DFT results

clean monoclinic HfO2(-111), ordered monolayer of the thiol C2H6S (R-SH → RS* + H*, R = ethyl, H* on a surface anion)
functional: rev-vdW-DF2
remark: this kind of calculation missed its lab check; at one density or more, protons moved, so the layer isn't quite the equation's product
most favorable packing density by energy per molecule (2.29 or 4.58): 2.29 molecules/nm²

gaseous NiF3⁺, quintet, cation of: nickel trifluoride
functional: ωB97X-D3(BJ)
remark: a ground state's spin is unsure
vibrational zero-point energy: 0.137 eV

amorphous InGaZnO4 with a low mass density of 5.24 g cm⁻³, O atom (bonded to 2 Ga and 2 Zn at 1.88 to 2.08 Å), defect-free, melt-quenched sample 8
functional: HSE06 on r²SCAN geometries
remark: such values missed their lab check; a learned potential made the glass
¹⁷O quadrupole coupling constant (C_Q): -3.04 MHz

gas-phase reaction IrI4 → IrI3 + I
functional: CCSD(T)//PBE0-D3(BJ)
remark: not checked against measurements; a ground state's spin is unsure; the program warned about an electronic state
bond dissociation enthalpy at 298 K: 207.6 kJ mol⁻¹

non-crystalline SiO2 with 4.1 surface OH groups per square nanometer, reaction O-H* + HfCp2Me2 → O-Hf(C5H5)Me2* + CpH (HfCp2Me2 = bis(cyclopentadienyl)dimethylhafnium), in-plane cell area 1.45 nm²
functional: r²SCAN+rVV10
remark: one patch of a glass that a learned potential made; the slab has a lower form
product-state length of the newly formed Hf–O bond: 1.95 angstrom

fluorinated monoclinic ZrO2(001), with 7.5 bridging F per nm², recoil ejection of F from the surface, kick along the outward normal to the F atom, which has 2 F-Zr bonds to the surface and is outermost, 1.07 nm² cell at 0 K, one trajectory after a recoil of 8.43 eV
functional: r²SCAN molecular dynamics
remark: the fragment may still share charge with the slab where its flight was stopped
increase in potential energy at t = 5.94 fs: 0.99 eV
increase in potential energy at t = 12.47 fs: 2.61 eV
increase in potential energy at t = 18.62 fs: 3.74 eV
increase in potential energy at t = 27.01 fs: 4.74 eV
increase in potential energy at t = 36.57 fs: 5.41 eV
increase in potential energy at t = 45.35 fs: 5.71 eV

CsCl-type LiAg in Pm-3m, no. 221
functional: r²SCAN + spin-orbit coupling
remark: not checked against measurements
electron-phonon coupling parameter: 0.430
electron–phonon transport coupling parameter: 0.426
ω_log: 8.00 meV

the aqueous cleavage of the Ge-S bond of GeH2(OH)-SGeH3 (a cluster model of GeS2) by acid hydrolysis with H3O⁺, 3 further explicit waters, etchant at 1 mol/L, direct path with no adduct
functional: LC-ωPBE-D3(BJ)/SMD//B3LYP-D4
remark: this method missed its lab check; the change with temperature is unreliable; probably too high, as the hydronium must stay beside the bond
decadic logarithm of the Eyring–Polanyi rate per bond in s⁻¹ at 80 °C with etchant at 1 mol dm⁻³: -4.3
decadic logarithm of the Eyring–Polanyi rate per bond in s⁻¹ at 160 °C with etchant at 1 mol dm⁻³: -2.9

HF-facilitated water attack on cluster-modeled SiO2 (Si(OSiH3)2F-OSiH3) with Si-O bond rupture in an aqueous medium, 1 M etchant, 3 more waters treated explicitly, associative channel, distinct from the lowest-lying path found
functional: r²SCAN-D4/SMD//B3LYP-D4
remark: this method missed its lab check
Δ‡G at 25 °C (greatest increase from the reactants or any preceding local minimum): 62.9 kJ mol⁻¹

bare tungsten(110), tricarbonyl(cycloheptatriene)molybdenum adsorbed on a full inhibitor layer of acetic acid (bound by AcOH → C2H3O2* + ½ H2; 7.4 per nm²), in-plane cell area 1.48 nm²
functional: optB88-vdW//r²SCAN+rVV10
remark: not checked against measurements
molecular adsorption energy (negative if bound): -0.78 eV

gas-phase ligand exchange Co(acac)2 + BH3 → CoH(acac) + BH2OC(CH3)(CHC(CH3)(O)), acac: acetylacetonate
functional: r²SCAN-D4//ωB97X-D3(BJ)
remark: not checked against measurements
transition-state enthalpy at 298 K (relative to the separated reactants, quartet path, step 2 of 2): 6.1 kJ/mol

aluminum antimonide in F-43m, no. 216, γ-line for a rigid shift of 1/2[1-10] on the (111) plane, shuffle set, 3% compressive strain normal to the slip plane, including work against the constant normal stress
functional: LDA on r²SCAN geometries
remark: not checked against measurements
unstable stacking fault energy γ_usf with relaxation only normal to the slip plane: 822 mJ/m²

carbon-doped oxide (SiCOH) with one CH3 per Si (amorphous Si22C22O33H66 model), reaction Si-CH3 + NH3 → Si-NH2 + CH4 of one molecule with one Si-CH3 bond, attack at the Si of one SiO3C1 unit, 1.85 Å bond taken as typical, leaving C attached to 3 H and 1 Si at 110°, 111° and 112° to this bond
functional: PBE0-D3(BJ) on r²SCAN+rVV10 geometries
remark: the glass is a bond-switching model
calculated Γ-point band gap of the cell before the molecule is introduced: 7.65 eV
calculated zone-center band gap of the supercell with the intact molecule next to the reaction site: 7.26 eV
calculated Γ-point band gap of the cell at the transition state: 6.52 eV
calculated E_g(Γ) of the product cell: 7.01 eV

Si(SiH3)3-Cl + HF2⁻ (Si-Cl cleavage in water, cluster model of halogen-etched Si), 1 M etchant, +3 explicit H2O, direct reaction, no adduct formed
functional: ωB97M-V/SMD//B3LYP-D4
remark: this method missed its lab check; rough, as its top isn't a saddle
contribution of the gas-phase electronic energy to Δ‡G at T = 25 °C: 160.1 kJ mol⁻¹
continuum solvation correction ΔΔG_solv to the free-energy barrier at 25 °C: -70.9 kJ mol⁻¹
zero-point correction to the Gibbs free energy barrier at 25 °C: -13.4 kJ mol⁻¹
thermal enthalpy correction to ΔG‡ (excluding ZPE) at 25 °C: 4.5 kJ mol⁻¹
activation entropy term −TΔS‡ at 25 °C: -11.9 kJ mol⁻¹

clean NiAl(110) surface, surface Al atom (bonded to 6 Ni and 4 Al, and to N of the adsorbate; 0.1 Å above the adsorbate-free surface's top heavy atom) beside intact adsorbed N2O, at a coverage of 1.08/nm²
functional: r²SCAN ΔSCF on r²SCAN+rVV10 geometries
remark: its lab check passed, but had no case like this; its calibration, in a metal, may not carry over; at best metastable, as a reacted form is lower
aluminum 2p3/2 electron binding energy below the Fermi level after calibration against a single experimental peak: 72.68 eV

bare copper(111), reaction Hf(NEtMe)4 → Hf(NEtMe)3* + NEtMe* (Hf(NEtMe)4 = tetrakis(ethylmethylamido)hafnium) at a full inhibitor layer of butylphosphonic acid (bound by BuPO3H2 → PC4H10O3* + ½ H2; 5.4 per nm²), less one molecule per cell,, in-plane cell area 1.48 nm², pressure of the gas 10 Pa
functional: transition-state theory on optB88-vdW//r²SCAN+rVV10
remark: not checked against measurements; a surface atom is drawn up, over an unknown barrier; from a constrained structure, not a true saddle; the inhibitors move aside, over an unknown barrier; the reference layer relaxed to a lower form; with estimated vibrations
log10 of the surface reaction rate constant relative to the adsorbed state, k in s⁻¹, T = 250 °C: -21.5

vacant O site with 2 N occupying 2 adjacent O sites, near the amorphous HfO2/amorphous In3GaZn2O8 interface, within non-crystalline HfO2, 0.1 Å from interface no. 1
functional: TASK
remark: one site in one model; the glass itself may hold the carrier; the defect moves or rebonds away from this site; an unsure charge correction; the same calculation in HSE06 missed its lab check
E_t − E_v (+4/+3), a-In3GaZn2O8: 0.40 eV

unimolecular gas-phase decomposition of PtO(OH)2 to PtO(OH) + OH
functional: r²SCAN-D4//ωB97X-D3(BJ)
remark: not checked against measurements
D_0: 2.32 eV

amorphous oxide with a metal composition of In:Ga:Zn = 4:1:1, O atom (neighbours In at 2.11 Å (which has 5 O), In at 2.12 Å (5 O), In at 2.13 Å (6 O), Zn at 2.15 Å (4 O); 2.58 Å from the defect) at an O vacancy holding one H (charge +1; as H on metal; the missing O was bonded to 3 In and 1 Zn; nearest metals Zn at 1.9 Å, In at 2.1 Å, In at 2.2 Å, In at 2.4 Å and In at 3.6 Å)
functional: r²SCAN ΔSCF
remark: not checked against measurements; a learned potential made the glass; without the cell's charged background, about 0.2 eV higher per unit of positive charge
XPS chemical shift ΔE_b of the O 1s level relative to its mean in the defect-free film: 0.40 eV

anatase cell of 12 TiO2 units in which aluminum replaces 2 of the titanium atoms and 1 oxygen atom is missing, energetically preferred among sampled configurations, mechanically free
functional: r²SCAN+rVV10
remark: this method missed its lab check; these methods wrongly put other TiO2 phases below rutile
total energy with respect to the rutile phase: -23.5 meV per formula unit

amorphous gallium zinc oxide with an atomic Ga:Zn ratio of 1:5, O atom (bonded to 1 Ga and 2 Zn; 2.98 Å from the defect) at interstitial H (charge +1; as a hydroxyl; nearest metals Zn at 2.3 Å, Zn at 2.4 Å, Zn at 2.5 Å, Zn at 2.7 Å and Zn at 3.0 Å)
functional: r²SCAN
remark: not checked against measurements; a learned potential made the glass; without the cell's charged background, about 0.2 eV higher per unit of positive charge; with the core hole its sign may differ
O 1s BE shift (initial state only) vs. mean O BE of the defect-free film: -0.14 eV
initial-state ΔBE(O 1s) vs. the same atom without the defect: 0.08 eV

InN(0001) with adsorbed H, reaction H(g) + H* → H2(g) (abstraction by a radical) at a surface In atom, 0.75 ML H coverage, 1.30 nm² surface cell
functional: RPBE//r²SCAN+rVV10
remark: r2SCAN+rVV10 missed its lab check on barriers; no saddle was found
E_a,overall incl. desorption (largest energy increase from any state to a later one): 0.00 eV

interstitial H near the interface of Si3N4 on the polar faces of GaN, 5.4 Å into the GaN from interface 2, the N face, (000-1), of GaN against Si3N4, bonded to 1 Ga + 1 N at charge +1, bonded to 3 Ga at charge -1
functional: TASK
remark: one site in one model; one charge is only metastable; the H stays a proton, with its electrons on the stack's own atoms; the same calculation in HSE06 missed its lab check
+1/0 trap level above the GaN valence band edge: 3.36 eV

beta-gallium oxide, carbon at the oxygen position, 3-coordinate O site, mean O–Ga bond length 1.87 Å, spin-only moments 0 μB (charge +2) and 1 μB (charge +1), charge +2 in a higher-lying local minimum
functional: HSE06 + one-dimensional multiphonon theory
remark: one charge is never the lowest (negative U); a lower electronic state was found; from an extrapolated curve; other routes probably dominate; depends on where the coupling is taken; such values missed their lab check badly, and real capture can be far faster
σ_n (direct multiphonon, 300 K, q = +2): 1.9e-16 cm²
σ_n (direct multiphonon, 150 K, q = +2): 7e-17 cm²
σ_n (direct multiphonon, 450 K, q = +2): 4.5e-16 cm²
nonradiative electron capture coefficient at 300 K, direct multiphonon emission, for a center initially in charge state +2: 4.3e-09 cm³/s
activation energy of the electron capture cross-section near 300 K, charge state +2: 0.05 eV